Task: estimate the rMS-RPBEl result for Ga$_7$N$_3$Sb$_2$As$_2$ (P1) (remark: doubtful: it includes the strain energy of another functional's geometry).
Answer: energy of mixing from Ga7N3As4 and Ga7N3Sb4 in the R3 structure 17.84 meV/atom